According to r2SCAN+SOC, NaTh (Cmmm) (remark: doubtful: the cell and its end members may not have kept one structure) has a ΔH_mix from the Fm-3m end members Th and Na of 354.2 meV atom⁻¹.